DFT results

Crystal & Symmetry & Case & measured & Theory & Work function [eV] \\
\hline
bcc Fe & Im-3m & (001) surface, 12.7 Å film & work function 4.4 eV ((001) face, approximate value) & DFT (PBE) & 3.88 \\
θ-TaN & P-6m2 & (11-20) surface, 7.3 Å film & TaN (phase not stated): work function 4.3 eV (film, approximate, gate metal) & DFT (PBEsol) & 4.47 \\
trigonal Ru2Ir & #164 & (0001)-oriented surface, 6.6 Å thin film & - & DFT (PBEsol) & 5.23 \\
Li2GaPTe & - & (110) film, about 10 Å thick (on the ordered crystal's own axes) & - & DFT (r2SCAN) & 4.69 \\
cuprostibite (Cu2Sb) & - & (100)-oriented surface, 9.9 Å thin film & - & vdW-DF2 & 4.55 \\
trigonal MnPdTe2 & #164 & (10-10)-oriented surface, 7.1 Å thin film & - & DFT-LDA & 4.90 \\
CoCu4 & - & (100)-cut slab, thickness ≈ 7 Å, indexed as {211} in the underlying cubic cell, Ag substituted for the outermost Cu & - & DFT (PBEsol) & 4.60 \\
hexagonal CuS & - & (0001)-oriented surface, 13.7 Å thin film & - & DFT (PBE) & 3.75 \\